Computed values

At the r2SCAN level, an In atom (bonded to 5 O; 3.79 Å from the defect) at an O vacancy (charge +2; the missing O was bonded to 2 In and 1 Ga; nearest metals Ga at 1.7 Å, In at 2.5 Å, In at 2.7 Å, Zn at 3.1 Å and In at 3.4 Å) in amorphous InGaZnO4 of low density (4.75 g/cm³) (remark: not checked against measurements; a learned potential made the glass; without the cell's charged background, about 0.2 eV higher per unit of positive charge; with the core hole its sign may differ) shows an In 1s binding energy shift in the initial-state approximation, relative to the In mean in the pristine film of 0.14 eV and an initial-state chemical shift of the In 1s XPS binding energy from the same atom's defect-free value of 0.28 eV. According to harmonic transition-state theory on r2SCAN+rVV10//rev-vdW-DF2, the reaction TiI4* + SiH3* → TiI3* + SiH3I* on Si-terminated C49-TiSi2(021) (axes a < c < b) (remark: the same calculation in rev-vdW-DF2 missed its lab check on barriers; the surface itself rearranges; further bonds break past the saddle) has a log10 of the forward rate constant in site⁻¹ s⁻¹ at 200 °C and unit coverages of -3.7, a log10 of the forward rate constant in site⁻¹ s⁻¹ at 300 °C and unit coverages of -0.9, a log10 of the forward rate constant in site⁻¹ s⁻¹ at 400 °C and unit coverages of 1.0 and a lg(k_rev/s⁻¹) at 300 °C, site-normalised, unit coverages of 8.2. At the r2SCAN+rVV10 level, methoxo(methyl)bis(methylcyclopentadienyl)hafnium adsorbed on pristine TiN(100) (simulation cell cross-section 1.16 nm²) (remark: not checked against measurements) shows an adsorption energy for molecular (undissociated) adsorption, negative if favorable of -1.41 eV. According to PBEsol ΔSCF on r2SCAN+rVV10 geometries, an O atom (in Cl2HMoO2; bonded to Mo) of the adsorbed product of the step O-MoOCl3* + H2O → O-MoOCl2(OH)* + HCl (earlier: MoOCl4 binds at O-H and loses Cl as HCl) on α-cristobalite SiO2 (101) with silanol number αOH = 4.9 nm⁻² (single silanols) (adsorption density 0.61 nm⁻²) (remark: not checked against measurements; the product may have lower forms) has a chemical shift ΔEb of the oxygen 1s binding energy relative to oxygen bonded to molybdenum in MoOCl4 vapour of -1.48 eV. At the PBEsol level, perovskite SrTiO3 with 1 Zr for Ti in 4 formula units ((001) film at +3% biaxial strain, space group P1, pseudocubic axes a ≤ b) (remark: not checked against measurements; for one orientation of the dopants; omits the quantum motion that keeps real SrTiO3 non-polar; includes local shifts around the defects) shows an average polar displacement of Ti along a of 0.149 Å, a site-averaged Ti polar displacement δb of 0.153 Å and an average polar shift of Ti in the c direction of 0.021 Å. At the r2SCAN+rVV10 level, the reaction HfBr* + F* + HBr(g) → HfBr2* + HF(g) at a top Hf atom (originally bonded to 5 F and 1 O) on amorphous HfO2 with 6.7 F per nm² (1.19 nm² cell) (remark: not checked against measurements; a state may be metastable; one patch of a glass that a learned potential made; the surface is metastable, as it has a lower form) shows a reaction energy of the ligand's uptake of 0.28 eV. At the LAK + Boltzmann transport level, the rough (110) surface of CsCl-type IrAl with 0.25 ML of self-adatoms on random lattice sites (mean value from 2 model surfaces, 101 Å² per periodic surface cell) (remark: the same calculation in r2SCAN missed its lab check on pure metals; a wider cell would probably scatter more) shows a fraction of drift momentum lost in surface scattering, 1 - p (0 if specular) of 0.467, a surface-scattering contribution to the resistivity–thickness product per surface, thick-film limit, averaged over current directions of 22.79 μΩ cm nm, a (ρ − ρ_bulk)·d per surface of a thick film, current parallel to [001] of 15.77 μΩ cm nm and a (ρ − ρ_bulk)·d per surface of a thick film, current parallel to [1-10] of 30.04 μΩ cm nm. At the r2SCAN+rVV10 level, a full inhibitor layer of aniline (bound by aniline → C6H6N* + ½ H2) on pristine Ru(0001) (supercell area 1.57 nm², surface density 1.9 molecules per nm²) shows an average nitrogen–ruthenium distance for the bonds that attach the adsorbate to the surface of 2.14 Å, an average carbon–ruthenium distance for the bonds that attach the adsorbate to the surface of 2.28 Å, a mean Bader (QTAIM) charge of a molecule's largest adsorbed fragment of -0.72 e and a change in the surface-normal dipole moment per cell compared with the uninhibited surface, positive if its positive end is on the vacuum side of 1.18 e Å.